Calculated properties

[r2SCAN+rVV10] thorium nitride iodide (space group P4/nmm), at a temperature of 600 K: frequency ω at which the normalized cumulative κL reaches 50% = 62 cm-1, frequency ω at which the normalized cumulative κL reaches 90% = 430 cm-1
[r2SCAN+U] AgCrO2 (space group P2/c): isochoric specific heat capacity (298 K) = 0.397 kJ/(kg K)
[r2SCAN+rVV10] SrTeO3·H2O (space group P21/c): pressure derivative of the highest mode frequency = -44.3 cm-1/GPa, mode Grüneisen parameter γ of the highest optical phonon = -0.57, lowest mode Grüneisen parameter γi, excluding modes below 50 cm-1 = -0.9, volumetric elastic modulus = 42 GPa
[r2SCAN] ordered ZnTe0.25Se0.75 (space group R3m): powder SHG coefficient = 23.7 pm/V, maximum second-order NLO coefficient d for co-polarized fundamental and SH waves = 35.6 pm/V, Miller's ratio = 0.119 pm/V
[r2SCAN+rVV10] Al1 Ba2 Ga1 Te5 (space group Cmc21): calculated minimum vertical band gap in the presence of SOC = 0.72 eV
[r2SCAN] Al2CS (space group I-42d): powder SHG coefficient = 7.49 pm/V, maximum second-order NLO coefficient d for co-polarized fundamental and SH waves = 10.2 pm/V, Miller's ratio = 0.059 pm/V
[r2SCAN] Ca2LaTaO6 (space group Pc), at 300 K: cubic anharmonic force as a percentage of the harmonic force at classical thermal displacements = 15, percent 4-phonon contribution to τ⁻¹ of heat-carrying phonons = 21, off-diagonal contribution to lattice thermal conductivity in percent = 32
[r2SCAN] LiSi2N3 (space group Cmc21): centre of the most intense infrared absorption band = 813 cm-1, infrared intensity IIR of the strongest IR-active phonon = 1467 km/mol, sum of IR intensities = 6853 km/mol, highest polar LO phonon frequency = 1224 cm-1